amorphous HfO2 with 6.7 OH/nm², reaction Hf(NEtMe)4 → HfC12H32N4(H)* (in which the surface's O-H bond parts, with what it took from the surface in brackets; Hf(NEtMe)4 = tetrakis(ethylmethylamido)hafnium) at a full inhibitor layer of aniline (bound by aniline + OH* → C6H6N* + H2O; 4.2 per nm²), 1.19 nm² periodic slab model by r²SCAN+rVV10 (remark: a surface atom is drawn up, over an unknown barrier; an unconfirmed saddle; one patch of a glass that a learned potential made) => transition-state Bader charge of the reacting O atom -1.25 e, transition-state Bader charge of the reacting H atom 0.54 e, transition-state Bader charge of the reacting Hf atom 2.39 e, transition-state Bader charge of the reacting N atom -1.20 e
Ir (iridium) (space group Fm-3m), compression ∥ [110], all other σij = 0 by PBEsol (remark: not checked against measurements; in r2SCAN an instability sets in before the peak) => ideal compressive strength σc (first local maximum in true stress) 202.9 GPa, compressive engineering strain at peak stress 17.4 %
Ta at the Σ13 symmetric tilt grain boundary of bcc Mo with boundary plane (431) and tilt axis [-111], one solute per 1.01 nm² of boundary area by PBEsol (remark: only its sign in r2SCAN was checked against measurements) => Δ(2γ_int) per solute atom in the Rice-Wang model, solute at its most stable site on either fracture surface (negative = embrittling) 0.23 eV
4H-carborundum, P-O pair (P_Si–O_i), 4H polytype, charge +1, C1 symmetry, local vibrational mode: the highest of 3 found about its light atoms, an asymmetric C-O-Si stretch by RPBE at r²SCAN's lattice (remark: the defect has a further local mode, which wasn't calculated) => harmonic vibrational wavenumber 1248 cm-1
substitutional Au on the Mo site in freestanding 2H-MoSe2 monolayer by dielectric-dependent range-separated hybrid r²SCAN (remark: the defect holds the carrier little better than the perfect sheet does; such values missed their lab check) => double acceptor level (−1/−2) above Ev 2.44 eV, double acceptor level (−1/−2) below Ec -0.01 eV, (-1/-2) charge transition level relative to the vacuum level -3.54 eV
polar orthorhombic (Pca21) HfO2 with Bi on 12.5% of the cation sites and compensating vacancies on 3.12% of the O sites, stress-free, one quasi-random Hf28Bi4O62 cell, single domain, axis 1 the long one and 3 along the polarization as counted from fluorite by LDA (remark: not checked against measurements) => elastic constant C44 82 GPa, elastic constant C55 43 GPa, elastic constant C66 107 GPa
bare W(110), reaction HfCpCl3 → Hf(C5H5)Cl2* + Cl* (HfCpCl3 = trichloro(cyclopentadienyl)hafnium), 1.13 nm² cell, gas at 10 Pa by transition-state theory on rev-vdW-DF2//r²SCAN+rVV10 (remark: this method missed its lab check on sticking probabilities; an upper limit; no saddle was found) => log10 of the reactive sticking probability at 250 °C 0.0
amorphous TiO2 with 4.1 OH/nm², reaction O-H* + MoCl5 → O-MoCl4* + HCl at a full inhibitor layer of acetylacetone (enol) (bound by Hacac + OH* → C5H7O2* + H2O; 2.0 per nm²), less one molecule per cell,, surface cell area 1.46 nm², p = 10 Pa by transition-state theory on r²SCAN+rVV10 (remark: not checked against measurements; one patch of a glass that a learned potential made; with estimated vibrations) => Arrhenius activation energy Ea with the adsorbed state as initial state, T = 400 °C 0.21 eV, log10 of the forward prefactor in s⁻¹ at 400 °C, with the adsorbed state as the initial state 13.2, log10[k(400 °C)/s⁻¹] for the adsorbed precursor state reacting 11.6, decadic logarithm of the reverse reaction rate constant, k in s⁻¹, at 400 °C 12.3, log10 of the reactive sticking probability at 400 °C 0.0
Si substituting for Ni at the coincidence interface of NiAl(110) with Si-terminated 3C-SiC(111), most open Ni site, solute density 1/1.16 nm⁻², coincidence cell 10:14, twist 10.9°, ε(SiC) = 1.4%, -0.6% by r2SCAN (remark: not checked against measurements; an idealized interface, with no sites tried inside the SiC) => segregation energy relative to a substitutional site in bulk NiAl (negative = favorable segregation) -0.47 eV
diamond (carbon), F on a lattice site by HSE06 (remark: the host's gap may be too narrow) => donor level (+1/0) above Ev 1.18 eV, donor ionization energy (+1/0) 4.11 eV, acceptor ionization energy (0/−1) 3.50 eV, acceptor level (0/−1) below Ec 1.80 eV
clean ruthenium (0001) surface, reaction Ru(chd)(CO)3 → Ru(chd)(CO)2* + CO* (Ru(chd)(CO)3 = tricarbonyl(1,3-cyclohexadiene)ruthenium) at a full inhibitor layer of butylphosphonic acid (bound by BuPO3H2 → PC4H10O3* + ½ H2; 5.7 per nm²), surface cell area 1.57 nm², p = 10 Pa by transition-state theory on optB88-vdW//r²SCAN+rVV10 (remark: not checked against measurements; a surface atom is drawn up, over an unknown barrier; from a constrained structure, not a true saddle; other bonds change too; the final products' energy is unknown; the reference layer relaxed to a lower form; the top may be a constrained point on the way into the layer; with estimated vibrations) => lg(r_net / s⁻¹) per site, competing pathways excluded, T = 150 °C -67.1, lg(r_net / s⁻¹) per site, competing pathways excluded, T = 250 °C -55.0, lg(r_net / s⁻¹) per site, competing pathways excluded, T = 350 °C -46.8
the reaction COOH* → CO2* + H* on Al/Ni-terminated NiAl(110) by rev-vdW-DF2 (remark: not checked against measurements) => energy of reaction with all species adsorbed separately -0.38 eV
isolated neutral Li–Sb diatomic system, collision treated classically, repulsive wall only, lowest state found, as a function of relative translational energy by scalar-relativistic MP2 (remark: not checked against measurements) => diffusion cross-section Q⁽¹⁾ at E = 100 eV 2.22 Å², diffusion cross-section Q⁽¹⁾ at E = 300 eV 1.18 Å², diffusion cross-section Q⁽¹⁾ at E = 1000 eV 0.490 Å², diffusion cross-section Q⁽¹⁾ at E = 3000 eV 0.196 Å²
amorphous Ga-Zn-O with Ga:Zn = 1:1, Ga atom (bonded to 4 O; 3.15 Å from the defect) at interstitial H (charge +1; as a hydroxyl; nearest metals Ga at 2.4 Å, Ga at 2.4 Å, Ga at 2.9 Å, Ga at 3.1 Å and Ga at 3.7 Å) by LAK on r²SCAN geometries (remark: such values missed their lab check; a learned potential made the glass) => ⁷¹Ga NMR quadrupolar coupling parameter C_Q -13.7 MHz
rutile GeO2 (space group P42/mnm), vacancy of O next to a vacancy of O, in its lowest form at each charge by DD-r²SCAN (remark: the supercell may bias an open shell's anisotropy; not checked against measurements) => biaxial strain coefficient of the formation energy ((001) plane, tensile strain positive) in charge state +1, Fermi energy at the valence-band maximum -226 meV/%, formation energy strain slope, uniaxial tension ∥ [100], q = +1, EF − E_VBM = 0 -59 meV/%
single interstitial Ir atom in a-Al2O3, charge state +1, ground-state site in each structural model, averaged over models by r2SCAN (remark: this method missed its lab check; a learned potential made the glass) => distance from Ir to its nearest neighbor 2.05 Å
one N atom on free-standing pristine graphene, where it lands by HSE06-D3(BJ) on r²SCAN+rVV10 geometries => total spin moment Ms 1 μ_B
gaseous In(NCO), name: (isocyanato)indium by CCSD(T)//ωB97X-D3(BJ) (remark: not checked against measurements) => vertical ionization energy 9.72 eV, IE_ad 9.35 eV, VEA 0.52 eV, adiabatic electron affinity 0.64 eV, vertical electron detachment energy of the anion 0.73 eV
H3O⁺-assisted cleavage of the In–O bond by HF in water for the In(OH)F(H2O)-OIn(OH)2(H2O) cluster model of In2O3, pathway via initial coordination of the entering group to the metal, an alternative to the lowest one located, 3 additional explicit waters, preassembled etchant at 1 mol/L by PBE0-D3(BJ)/SMD//B3LYP-D4 (remark: this method missed its lab check; the metal has fewer neighbors than in many solids, so may react far more easily than its film; the metal may hold too few waters; ωB97M-V's barriers on metals are below measured ones; forms with a further bridge, which can be much lower, were left out) => activation free energy at 25 °C (largest rise from the reactants or any earlier minimum) 40.1 kJ/mol
wurtzite ZnO with Mg on 33.3% of the cation sites, stress-free, one quasi-random Zn32Mg16O48 cell, single domain by HSE06 (remark: not checked against measurements) => elastic constant C11 209 GPa, elastic constant C12 114 GPa, elastic constant C13 100 GPa, elastic constant C33 198 GPa, elastic constant C44 47 GPa
aqueous [RuF5(OH)]³⁻, octahedral, doublet by ωB97M-V/SMD//B3LYP-D4 with no outer waters => E_HOMO -7.269 eV, LUMO energy level (E_LUMO, potentially a diffuse state) 1.190 eV, continuum solvation energy -1907.5 kJ/mol, dipole moment in the center-of-mass frame 2.43 D
isolated neutral K–Pd diatomic system, unrestricted formalism, lowest electronic state obtained by scalar-relativistic r²SCAN => excess of α over β electrons at an interatomic distance of 1.2 Å 1, excess of α over β electrons at an interatomic distance of 1.3 Å 1, excess of α over β electrons at an interatomic distance of 1.4 Å 1, excess of α over β electrons at an interatomic distance of 1.5 Å 1, excess of α over β electrons at an interatomic distance of 1.6 Å 1, excess of α over β electrons at an interatomic distance of 1.8 Å 1
silanol-terminated SiO2(101) in the α-cristobalite structure, αOH = 4.9 OH/nm² (single silanols only), reaction O-H* + Sn(tBu)(NMe2)3 → O-Sn(tBu)(NMe2)2* + HNMe2 (first ligand exchange), 1.63 nm² simulation cell by r²SCAN+rVV10 => bond distance of the new Sn-O bond in the product state 1.96 Å
CuAu-I ordered InGaAs2, interstitial Be atom, alloy with ordered site occupancies, in the most stable geometry found along its diffusion pathway by r2SCAN (remark: a rival form or path lies close; not checked against measurements) => charge-state +2 relaxation volume, Fermi level pinned to the valence band edge 11.9 Å3, charge-state +2 relaxation volume, Fermi level pinned to the conduction band edge 42.7 Å3
BuPO3H2 adsorbed on bare β-Mo2N(001), molecularly adsorbed at 0.69 per nm² by r²SCAN+rVV10 (remark: partly dissociated, with a bond stretched by over 18%; the surface is metastable, as it has a lower form; at best metastable, as a reacted form is lower in r2SCAN+rVV10) => surface distortion energy 0.41 eV, adsorbate preparation energy 6.04 eV, interaction energy between the distorted adsorbate and distorted surface -9.32 eV, nonlocal correlation contribution to the adsorption energy (dispersion) -0.66 eV
gaseous BF2(NHMe2), name: (dimethylamine)difluoroboron by ωB97M-V//ωB97X-D3(BJ) (remark: not checked against measurements) => IE_ad 4.81 eV
decomposition of SiH2F2* into SiH2F* and F* over Si/Ti-terminated TiSi2(131) in the C54 phase (lattice constants ordered a < b < c) by optB88-vdW//rev-vdW-DF2 (remark: the same calculation in rev-vdW-DF2 missed its lab check) => barrier height from the adsorbed reactant to the transition state 0.09 eV, TS energy vs. gas-phase reactant -1.10 eV
Si dangling bond back-bonded to two Si and one O near the SiO2/Si(001) interface, 1.2 Å into the Si from interface 1, total charge 0, reaction: Si• + HCl → Si-Cl + H by HISS (remark: one path at one site in one model; the released atom ends up bonded, not free; an end point may not be fully relaxed; the path dips below its end; not checked against measurements) => energy of the reaction-path end point relative to the neutral dangling bond and HCl at infinite separation -0.40 eV
isolated neutral He–Ru diatomic system, unrestricted formalism, lowest electronic state obtained by scalar-relativistic r²SCAN => ⟨S²⟩(R = 0.7 Å) 2.01, ⟨S²⟩(R = 0.8 Å) 2.01, ⟨S²⟩(R = 0.9 Å) 2.01, ⟨S²⟩(R = 1 Å) 2.00, ⟨S²⟩(R = 1.1 Å) 2.00, ⟨S²⟩(R = 1.2 Å) 2.00
O-vacancy defect in a-In-Ga-Zn-O of metal composition In:Ga:Zn = 2:1:3 (atomic), model 3 (162 atoms/cell), Fermi level at EC, reservoir ½O2 by HISS (remark: a learned potential made the glass; not checked against measurements; corrected for the glass's own relaxation) => lowest defect formation energy over all sites, charge state +2 2.21 eV
hydroxylated monoclinic ZrO2(-111), with 4.5 bridging OH per nm², reaction O-[C3H9Si]* + MoCl5 → O-MoCl4* + [C3H9Si]Cl at a full inhibitor layer of (dimethylamino)trimethylsilane (bound by SiMe3(NMe2) + H* → SiC3H9* + C2H7N; 3.0 per nm²), less one molecule per cell,, 1.33 nm² cell by r²SCAN+rVV10 (remark: not checked against measurements; other bonds change too) => reaction energy before product desorption, relative to the separated reactants -2.99 eV, ΔE_rxn (separated reactants → separated products) -2.43 eV
zinc-blende GeSi, Fe substituting for Ge by r²SCAN with HSE06 band edges (remark: unreliable, as a larger cell changes the relaxation energy greatly; this method missed its lab check on levels) => mean phonon energy Eph for capture of a hole by the -1 charge state 31 meV